DFT results

r2SCAN meta-GGA run on scheelite-type calcium molybdate (No. 88), Ga_{Ca}, 1 in 4 finished: total spin magnetic moment of the cell = 1 μB, maximum atom-resolved spin moment = 0.401 μB
r2SCAN+rVV10 run on GaAl5As4Sb2 (No. 156), Pb_{Al} (site 2 of 5), 1 in 20 (remark: doubtful: the moment doesn't fit the electron count, so bands are partly filled on this k-mesh) finished: total spin magnetic moment of the cell = 0.556 μB, maximum atom-resolved spin moment = 0.057 μB
WC run on LaCoN3 (No. 12), Fe_{Co}, 12.5% Fe finished: total spin magnetic moment of the cell = 1 μB, maximum atom-resolved spin moment = 1.044 μB
r2SCAN+rVV10 run on NaSrRhF6 (P312), La substituting for Sr, 25% La finished: total spin magnetic moment of the cell = 1 μB, maximum atom-resolved spin moment = 0.388 μB
DFT (PBEsol) run on K5CoSeO2 (No. 123), neutral Vac_{O}, 36-atom cell finished: total spin magnetic moment of the cell = 8 μB, maximum atom-resolved spin moment = 1.656 μB
r2SCAN+D3(BJ)-ATM run on stannite Cu2ZnSiTe4 (I-42m), Ru substituting for Zn, 1 in 5 finished: total spin magnetic moment of the cell = 2 μB, maximum atom-resolved spin moment = 1.353 μB
r2SCAN+D3(BJ)-ATM run on RbPS3 (Immm), neutral P vacancy, 40-atom cell finished: total spin magnetic moment of the cell = 1 μB, maximum atom-resolved spin moment = 0.247 μB
r2SCAN+rVV10 run on NbVO5 (No. 62), Al_{V}, 1 in 4 finished: total spin magnetic moment of the cell = 2 μB, maximum atom-resolved spin moment = 0.285 μB